Relaxed structures from a DFT study of the reaction MoO2I2* → MoOI2* + O* on Mo(321) precovered with 7.2 CO per nm²

They can include metastable forms and reference structures, such as a clean host or a free molecule. Learned potentials proposed many of the starting structures, and made any amorphous part.

A slab (C8Mo66O8), relaxed in rev-vdW-DF2 with the first 30 atoms held:
82
Lattice="9.9571 0 0 -1.9914 11.1768 0 0 0 25" pbc="T T F"
Mo 0 0 6
Mo 7.966 1.863 6
Mo 5.974 3.726 6
Mo 3.983 5.588 6
Mo 1.991 7.451 6
Mo 0 9.314 6
Mo 2.987 0.532 6.841
Mo 0.996 2.395 6.841
Mo 8.961 4.258 6.841
Mo 6.97 6.121 6.841
Mo 4.978 7.983 6.841
Mo 2.987 9.846 6.841
Mo 5.974 1.065 7.683
Mo 3.983 2.927 7.683
Mo 1.991 4.79 7.683
Mo 0 6.653 7.683
Mo 7.966 8.516 7.683
Mo 5.974 10.379 7.683
Mo 8.961 1.597 8.525
Mo 6.97 3.46 8.525
Mo 4.978 5.322 8.525
Mo 2.987 7.185 8.525
Mo 0.996 9.048 8.525
Mo -0.996 10.911 8.525
Mo 3.983 0.266 9.366
Mo 1.991 2.129 9.366
Mo 0 3.992 9.366
Mo 7.966 5.854 9.366
Mo 5.974 7.717 9.366
Mo 3.983 9.58 9.366
Mo 6.944 0.809 10.186
Mo 4.975 2.651 10.204
Mo 3.006 4.525 10.228
Mo 1.025 6.383 10.208
Mo -0.976 8.235 10.203
Mo 6.977 10.105 10.191
Mo 0.052 1.321 11.008
Mo 8.014 3.186 11.031
Mo 0.027 10.644 11.048
Mo 6.015 5.019 11.075
Mo 4.026 6.903 11.08
Mo 2.04 8.798 11.101
Mo 3.012 1.844 11.885
Mo 1.071 3.708 11.87
Mo -0.968 5.572 11.93
Mo 6.979 7.398 11.887
Mo 4.982 9.311 11.883
Mo 5.002 0.004 11.988
Mo 8.009 0.539 12.653
Mo 0.07 7.925 12.697
Mo 7.942 9.756 12.71
Mo 5.969 2.418 12.776
Mo 4.001 4.256 12.771
Mo 2.044 6.112 12.767
Mo 9 3.013 13.469
Mo 6.946 4.737 13.54
Mo 5.003 6.644 13.478
Mo 3.126 8.665 13.518
Mo 0.759 10.269 13.564
Mo 0.843 1.031 13.674
Mo 2.003 3.488 14.247
Mo 0.046 5.334 14.244
Mo 6.007 9.115 14.259
Mo 3.929 1.593 14.353
C 7.159 11.053 14.413
C 7.253 2.456 14.538
Mo 7.973 7.206 14.479
C 2.585 10.593 14.511
Mo 6.58 0.127 14.644
C -0.547 8.696 14.748
O -0.056 9.558 15.494
C 0.785 1.769 15.562
C 4.03 3.185 15.605
O 6.516 10.75 15.562
O 4.716 0.157 15.679
O 7.127 1.925 15.686
C 8.213 5.652 15.768
C 7.115 7.897 16.18
O 4.18 3.974 16.462
O 0.691 2.051 16.693
O 8.288 4.925 16.696
O 6.731 8.155 17.247
